According to r2SCAN meta-GGA, a substitutional molybdenum impurity at the platinum site (MoPt) in L12 PtNi<sub>3</sub> [Pm-3m, No. 221] (sublattice concentration 1/8) has a D(E) averaged from about 0.4 eV below to about 0.4 eV above E<sub>F</sub> of 1.162 states/eV per atom, a spin polarization near the Fermi level of -56.00 %, a total spin magnetic moment of the cell of 18.9 μB and a largest atomic spin magnetic moment of 0.837 μB.